Simulation summary

Compound; Case; Theory; Remark; Interplanar distance from the film's interfacial cation layer to the nearest electrode plane [Å]; Vertical buckling in the electrode's terminating layer at the interface [Å]; net Bader charge on the half of the electrode adjacent to the interface [e/nm²]; Mean QTAIM charge of the outermost O atoms in the film [e]; Maximum height of the film's O atoms above its outermost cation plane [Å]
a shorted capacitor of tetragonal (P4mm) KNbO3 (001) between Ag(001) electrodes; 17 cation planes thick, ending in NbO2, fcc Ag strained to fit the film, abrupt single-domain model, polarity named as it started, at the interface that the polarization points toward; r2SCAN+rVV10; "not checked against measurements; the film lost most of its polarization as it relaxed"; 2.71; 0.00; 0.62; -1.21; 0.23